First-principles data

1. the gas-phase dissociation PO(OH)2 → P(OH)2 + O: B2GP-PLYP-D3(BJ)//ωB97X-D3(BJ) (remark: not checked against measurements) bond dissociation energy at 0 K 5.35 eV
2. gas-phase dissociation tBuNHNH2 → (CH3)2CNHNH2 + CH3, parent molecule: tert-butylhydrazine: ωB97M-V//ωB97X-D3(BJ) (remark: not checked against measurements) bond dissociation energy at 0 K 3.44 eV
3. gas-phase dissociation Ru(dmpd)2 → Ru(dmpd) + dmpd, dmpd: 2,4-dimethylpentadienyl: PBE0-D3(BJ)//ωB97X-D3(BJ) (remark: not checked against measurements) bond dissociation energy at 0 K 4.59 eV
4. gas-phase dissociation Hdmae → (CH3)2NCH2CH2 + OH, parent molecule: 2-dimethylaminoethanol: ωB97M-V//ωB97X-D3(BJ) (remark: not checked against measurements) bond dissociation energy at 0 K 4.07 eV
5. gas-phase dissociation GeHMeCl2 → GeMeCl2 + H: PBE0-D3(BJ)//ωB97X-D3(BJ) (remark: not checked against measurements) bond dissociation energy at 0 K 3.27 eV
6. gas-phase dissociation ZnMe(SiCl3) → ZnMe + SiCl3: PBE0-D3(BJ)//ωB97X-D3(BJ) (remark: not checked against measurements) bond dissociation energy at 0 K 2.99 eV
7. cleavage of the RuFCl–Cl bond in gas-phase RuFCl2: CCSD(T)//ωB97X-D3(BJ) (remark: not checked against measurements) bond dissociation energy at 0 K 2.32 eV
8. the gas-phase dissociation CrCp → Cr + Cp: B2GP-PLYP-D3(BJ)//ωB97X-D3(BJ) (remark: not checked against measurements) bond dissociation energy at 0 K 2.52 eV
9. the gas-phase dissociation SnClBr3 → SnBr3 + Cl: r2SCAN-D4//ωB97X-D3(BJ) (remark: not checked against measurements) bond dissociation energy at 0 K 3.39 eV
10. the gas-phase dissociation Ir(acac)(C2H4) → Ir(C2H4) + acac, acac: acetylacetonato: PBE0-D3(BJ)//ωB97X-D3(BJ) (remark: not checked against measurements) bond dissociation energy at 0 K 3.69 eV
11. gas-phase dissociation ZnMe(SH) → ZnMe + SH: B2GP-PLYP-D3(BJ)//ωB97X-D3(BJ) (remark: not checked against measurements) bond dissociation energy at 0 K 3.65 eV
12. the gas-phase dissociation CuCp(OH2) → CuCp + H2O: r2SCAN-D4//ωB97X-D3(BJ) (remark: not checked against measurements) bond dissociation energy at 0 K 1.03 eV
13. cleavage of the ReO2–Br bond in gas-phase ReO2Br: r2SCAN-D4//ωB97X-D3(BJ) (remark: not checked against measurements) bond dissociation energy at 0 K 4.21 eV
14. cleavage of the CaF–F bond in gas-phase CaF2: PBE0-D3(BJ)//ωB97X-D3(BJ) (remark: not checked against measurements) bond dissociation energy at 0 K 5.82 eV
15. gas-phase dissociation Si(O)HMe → Si(O)H + CH3: ωB97M-V//ωB97X-D3(BJ) (remark: not checked against measurements) bond dissociation energy at 0 K 3.63 eV
16. gas-phase dissociation Bi(NMe2) → Bi + NMe2: r2SCAN-D4//ωB97X-D3(BJ) (remark: not checked against measurements; a ground state's spin is unsure) bond dissociation energy at 0 K 1.44 eV